Calculated properties

DFT-r2SCAN run on triclinic Pb6Sn(CO3)7 (space group No. 1), nonmagnetic calculation finished: crystal density = 6.43 g cm⁻³, E_coh per atom = 5.26 eV/atom
DFT-PBEsol run on rhombohedral Na5As2H (space group No. 160) finished: E_f = -0.34 eV/atom